Formula	Space group	Case	Functional	Remark	Result
Ni₅Al₃	#65	Ni_Al–V_Al defect complex, a < b setting	DFT (PBEsol)	the same calculation in r2SCAN missed its lab check on diffusion in compounds; a lower form of the defect may exist	Em along c 1.54 eV; activation energy for diffusion along c (formation + migration), stoichiometric crystal at 300 °C 3.53 eV
RhAl	#221	interstitial Al (Alᵢ)	DFT (PBEsol)	the same calculation in r2SCAN missed its lab check on diffusion in compounds; a lower path may exist	migration energy ΔEm 0.27 eV; activation energy for diffusion (formation + migration), stoichiometric crystal at 300 °C 8.07 eV
beta-Si₃N₄	-	Mn interstitial migration, path: the lowest for long-range travel along one line, charge 0	DFT (PBEsol)	not checked against measurements	migration energy ΔEm 0.40 eV; migration volume ΔVm = ∂Em/∂P 0.8 Å3
Mo₃Al	#223	Mo vacancy (V(Mo))	DFT (r2SCAN)	this method missed its lab check on diffusion in compounds	migration energy ΔEm 1.51 eV; activation energy for diffusion (formation + migration), stoichiometric crystal at 300 °C 4.78 eV
α-GaN	-	Ru interstitial migration, path: the lowest for long-range travel within one plane, charge +2	hybrid DFT (HSE06)	a change of spin could lower the barrier; not checked against measurements	migration energy ΔEm 2.64 eV; migration volume ΔVm = ∂Em/∂P 8.5 Å3; strain derivative of the migration barrier for biaxial strain in the (001) plane (tensile positive) -40 meV/%; minimum strain derivative of the migration barrier over orientations, uniaxial stress along [100] (tensile strain positive) -36 meV/%; maximum strain derivative of the migration barrier over orientations, uniaxial stress along [100] (tensile strain positive) 31 meV/%
HfN	#225	W interstitial migration	HSE06 on r2SCAN geometries	not checked against measurements; a hybrid on so coarse a k-mesh is unreliable in a metal	migration barrier in all three dimensions 1.96 eV
3C-SiC	F-43m	Cr migration by the interstitial mechanism, path: the lowest for long-range travel, charge +1	DFT (PBEsol)	not checked against measurements	migration energy ΔEm 3.24 eV; migration volume ΔVm = ∂Em/∂P 4.0 Å3; strain derivative of the migration barrier for biaxial strain in the (001) plane (tensile positive) -72 meV/%; minimum strain derivative of the migration barrier over orientations, uniaxial stress along [110] (tensile strain positive) -90 meV/%; maximum strain derivative of the migration barrier over orientations, uniaxial stress along [110] (tensile strain positive) 14 meV/%
TiSi	Pnma	Si vacancy	DFT (r2SCAN)	this method missed its lab check on diffusion in compounds; uses lower magnetic states in which it wasn't relaxed	migration barrier along the a axis 2.91 eV; total activation enthalpy of diffusion along [100], ΔHf + ΔHm, at stoichiometry and 300 °C 5.23 eV; b-axis migration barrier 0.79 eV; activation energy Q for diffusion ∥ b, defect formation energy plus migration barrier, stoichiometric compound at 300 °C 3.10 eV; Em along c 2.91 eV; activation energy for diffusion along c (formation + migration), stoichiometric crystal at 300 °C 5.23 eV
WC	#187	Cu diffusion via vacancies, on the W sublattice, in a pair with one W vacancy	PBEsol on r2SCAN geometries	not checked against measurements; activation energies built on it missed their lab check	barrier to migration parallel to the (001) plane 3.40 eV; upper bound on the barrier to 3D long-range migration, Em 4.31 eV; E_saddle,max (solute hops) − E_min (solute–vacancy pair) 1.68 eV
hafnium vacancy on the Hf/Si-terminated (110) face of HfSi in the FeB structure	-	unreconstructed	RPBE	the same calculation in r2SCAN missed its lab check on pure metals' adatoms; another, rearranged cut of this plane is lower; this ideal face wouldn't be stable in equilibrium	Em∥, migration barrier in the [001] direction 3.51 eV
diffusion of the Mo self-interstitial in bulk tetragonal MoSi2	-	-	DFT (PBEsol)	the same calculation in r2SCAN missed its lab check	activation barrier for migration 1.23 eV
TiN	Fm-3m	Na migration by the interstitial mechanism	optB86b-vdW on r2SCAN geometries	not checked against measurements	migration barrier in all three dimensions 0.74 eV; transition-state solution energy of Na, highest saddle, vs. elemental bulk Na 10.54 eV